DFT results

Task: estimate the DFT-PBEsol result for the band of the N-N stretch of NH bonded to Hf and N (mixed with the symmetric N-C stretch of CH3 bonded to N; rock of CH3 bonded to N; one mode per cell) at the reacting site after the step O-HfCl3* + Me2NNH2 → O-HfCl2(NHNMe2)* + HCl (earlier: HfCl4 binds at O-H and loses Cl as HCl) on (101)-oriented alpha-cristobalite SiO2 with 4.9 Q3 Si-OH surface sites per nm² (1.6 nm² supercell) (remark: not checked against measurements; the product may have lower forms; rough, from few k-points).
Answer: IR intensity per cell summed over both in-plane directions 32 km/mol